Formula  Space group  System  Theory  Remark  E$_{form}$ [eV]
MgSc$_2$Pd$_4$Sn  R$\bar{3}$m, rhombohedral  neutral Sn-site vacancy, 32-atom cell, from the pure elements  HSE06 hybrid DFT  doubtful: it includes the strain energy of another functional's geometry  3.01
VIrCoGa  F$\bar{4}$3m, cubic  neutral Ga-site vacancy, 32-atom cell, from the pure elements  GGA-PBEsol  -  2.29
Zr$_4$C$_3$O  Cmmm, orthorhombic  neutral interstitial H, 32-atom cell, from the pure elements  r2SCAN meta-GGA  -  1.10
Ga6N5Sb  Pm  neutral Ga vacancy (site 3 of 6), 24-atom cell, from the pure elements  GGA-PBEsol  -  -0.44
Ti$_3$Ni$_4$Ge$_2$Si$_2$  C2/m, monoclinic  neutral Si-site vacancy, 33-atom cell, from the pure elements  GGA-PBEsol  -  3.37
La$_2$CuZn$_4$Al$_3$  P$\bar{4}$m2, tetragonal  neutral La antisite on the Zn site (site 3 of 3), 30-atom cell, from the pure elements  DFT-LDA  doubtful: it includes the strain energy of another functional's geometry  0.94
Zr$_2$VS$_4$Te$_2$  Cm, monoclinic  neutral interstitial H, 27-atom cell, from the pure elements  rVV10  -  -0.08
Y$_4$GeBi$_2$Te  P2/m, monoclinic  neutral Bi-site vacancy (site 1 of 2), 32-atom cell, from the pure elements  optPBE-vdW  doubtful: it includes the strain energy of another functional's geometry  2.62
Al2AsSb  Pm  neutral Al vacancy (site 3 of 6), 24-atom cell, from the pure elements  GGA-PBEsol  doubtful  2.25
Hf2Pt9Ga  P4/mmm  neutral Pt vacancy (site 1 of 4), 24-atom cell, from the pure elements  N12  doubtful: it includes the strain energy of another functional's geometry  1.78
zinc-blende GaN  F$\bar{4}$3m, cubic  neutral Ga-site vacancy, 32-atom cell, Ga-rich  PET-OMat-S+D3(BJ) (machine-learned potential)  -  7.71
Na$_2$CdSnCl$_6$  R3, rhombohedral  neutral interstitial Cu, 30-atom cell, from the pure elements  r²SCAN+D3(BJ)  -  2.16